First-principles data

[HSE06] LaNi2SnP (space group P4/nmm), (100) surface, 6.4 Å film: density of electronic states g(E) within roughly 0.2 eV on either side of the Fermi level = 0.355 states/eV per atom
[MVS] WRu2 (space group I41/amd), (001) surface, film 5.9 angstroms in thickness: vacuum work function = 4.9 eV
[LDA] hexagonal ZrO (space group P-62m), (10-11) surface, 7.8 Å film: theoretical bandgap energy = 0.0 eV
[r2SCAN] Nb6C5N (space group P-31m): density of electronic states g(E) within roughly 0.4 eV on either side of the Fermi level = 0.398 states/eV per atom
[r2SCAN] Ba2Al7Ge (space group P-4m2), Si at the Al position (site 3 of 5), site fraction 1/28: lattice parameter a = 4.634 Å, unit-cell edge length c = 10.96 Å, average distance from the dopant site to its 4 nearest neighbors = 2.601 Å, change in cell volume per atom = -0.434 %
[PBEsol] CaRuRhC2 (space group I-4m2), (100) surface, film 11.1 angstroms in thickness: density of electronic states g(E) within roughly 0.2 eV on either side of the Fermi level = 0.415 states/eV per atom
[PBEsol] Sc2FeSi2 (space group C2/m), (010) surface, film 5.9 angstroms in thickness: magnetic moment = 0.1 μ_B/atom
[vdW-DF3-opt2] Mo2GeSi3 (space group P4mm), Ga substituting for Ge, 1 in 4: density of electronic states g(E) within roughly 0.4 eV on either side of the Fermi level = 0.227 states/eV per atom
[r2SCAN+D3(BJ)] Sn2PtS3Se3 (space group P3m1), Ga at the Sn position (site 1 of 2), 25% Ga substitution (remark: doubtful): net spin magnetisation per cell = 0.165 μ_B, maximum local spin moment = 0.116 μ_B
[r2SCAN] La3Ir2PtSn3 (space group P31m), Ga substituting for Sn, 1 in 9: density of electronic states g(E) within roughly 0.4 eV on either side of the Fermi level = 0.497 states/eV per atom
[r2SCAN+D3(BJ)] Mg3SnSe4 (space group I-42m), (100) surface, film 12.3 angstroms in thickness: electron affinity χ = 5.2 eV
[HSE06] Ta5VN10 (space group Amm2) (remark: doubtful: it includes the strain energy of another functional's geometry): E_mix (ref. Ta3N5 and V3N5, both Cmcm) = 43.92 meV/atom
[PET-OMat-S+D3(BJ) (machine-learned potential)] PtIBrCl (space group C2): Voigt–Reuss–Hill shear modulus = 10.33 GPa, Hill Young's modulus EH = 26.16 GPa, highest Γ-point phonon frequency of the simulation cell = 292.8 cm⁻¹, E_mix (ref. PtI2Br and PtBrCl2, both C2/c) = 1.302 meV/atom, Poisson's ratio (Voigt–Reuss–Hill average) = 0.267, longitudinal acoustic velocity (polycrystalline average) = 2.234 km s⁻¹
[EAM (force field)] WPt12 (space group Im-3) (remark: without LO-TO splitting): highest Γ-point phonon frequency = 169 cm⁻¹
[r2SCAN] NiAs-type IrSn, Ca at the Sn position, 4.17% Ca substitution: density of electronic states g(E) within roughly 0.4 eV on either side of the Fermi level = 0.416 states/eV per atom
[PBEsol] YScSb2 (space group Pmmn), (010) surface, film 12.0 angstroms in thickness: theoretical bandgap energy = 0.0 eV